transition-state theory on ωB97M-V//r2SCAN+rVV10 predicts that the reaction O-H* + Ru(tmm)(CO)3 → O-Ru(CO)3(tmm·H)* (Ru(tmm)(CO)3 = tricarbonyl(trimethylenemethane)ruthenium) at a full inhibitor layer of phenylphosphonic acid (bound by PhPO3H2 + OH* → PC6H6O3* + H2O; 3.4 per nm²), less one molecule per cell, on a-SiO2 (4.1 OH/nm²) (1.45 nm² periodic slab, gas held at 10 Pa) (remark: not checked against measurements; one patch of a glass that a learned potential made; the slab has a lower form; with estimated vibrations) has a log10 of the forward rate constant from the adsorbed state (s⁻¹) at 250 °C of -2.3.

rev-vdW-DF2//r2SCAN+rVV10 gives the reaction [C5H7O2]* + Hf(MeCp)2Me2 → Me* + [C5H7O2]Hf(MeCp)2Me* (Hf(MeCp)2Me2 = dimethylbis(methylcyclopentadienyl)hafnium) at a full inhibitor layer of acetylacetone (enol) (bound by Hacac → C5H7O2* + ½ H2; 2.7 per nm²) on clean W(110) surface (A = 1.48 nm² per cell) (remark: not checked against measurements) a ΔE, separated reactants → adsorbed products of 0.44 eV.

ωB97M-V//r2SCAN+rVV10 predicts that the reaction O-H* + ZrCl4 → O-ZrCl3* + HCl at a full inhibitor layer of butanethiol (bound by BuSH + OH* → C4H9S* + H2O; 3.3 per nm²), less one molecule per cell, on a-HfO2 (6.7 OH/nm²) (A = 1.19 nm² per cell) (remark: not checked against measurements; one patch of a glass that a learned potential made) has a ΔE, separated reactants → adsorbed products of -0.84 eV.

r2SCAN+rVV10 predicts that the reaction WF5* + H2 → WHF4* + HF on TiN(111) with 1 ML of O in the next N positions and H on 1/3 of the O, holding the O-WF5* left by O-H* + WF6 → O-WF5* + HF (A = 0.93 nm² per cell) has a length of the new W-H bond in the product of 1.69 Å.

transition-state theory on rev-vdW-DF2//r2SCAN+rVV10 gives H2O adsorbed on a full inhibitor layer of 1-hexyne (bound by BuCCH → C6H9* + ½ H2; 6.1 per nm²) on clean Cu(111) surface (1.48 nm² periodic slab, gas held at 10 Pa) (remark: r2SCAN+rVV10 missed its lab check on layers' densities and losses; includes a rearrangement of the surface) a log10 of the equilibrium fractional coverage of the molecular (non-dissociated) precursor state at 250 °C, ignoring its reactions of -11.3.

transition-state theory on optB88-vdW//r2SCAN+rVV10 predicts that bis(acetylacetonato)dicarbonylruthenium adsorbed on a full inhibitor layer of butanethiol (bound by BuSH → C4H9S* + ½ H2; 5.7 per nm²), less one molecule per cell, on clean Ru(0001) surface (A = 1.57 nm² per cell) (remark: not checked against measurements; with estimated vibrations) has a molecular desorption activation energy from the local Arrhenius slope at 250 °C of 0.95 eV, a log10(k_des/s⁻¹) for molecular desorption at 150 °C of 7.4, a log10(k_des/s⁻¹) for molecular desorption at 250 °C of 9.5 and a log10(k_des/s⁻¹) for molecular desorption at 350 °C of 11.0.